MnTe3 (P21/c); r2SCAN+rVV10; shortest interlayer contact: 3.95 angstrom
rhombohedral Mn3TeS8 (R-3m); r2SCAN+rVV10; shortest interlayer contact: 3.53 angstrom
Co2PdNb4Se12 (C2/m); r2SCAN+rVV10; shortest interlayer contact: 3.44 angstrom
monoclinic Au2P2Se6 (C2/m); r2SCAN+rVV10; shortest interlayer contact: 3.61 angstrom
monoclinic Co2TaS3 (P21/m); r2SCAN+rVV10; shortest interlayer contact: 3.53 angstrom
CrNbTe5 (P21/m); r2SCAN+rVV10; shortest interlayer contact: 3.60 angstrom
monoclinic CoTaTe2 (P21/c); r2SCAN+rVV10; shortest interlayer contact: 3.92 angstrom
Tl2Co3F8 (C2/m); r2SCAN+U+rVV10; shortest interlayer contact: 2.92 angstrom
orthorhombic Lu2S2BrCl (Pmm2); r2SCAN+rVV10; shortest interlayer contact: 3.76 angstrom
MgPtSe2 (Immm); r2SCAN+rVV10; shortest interlayer contact: 3.69 angstrom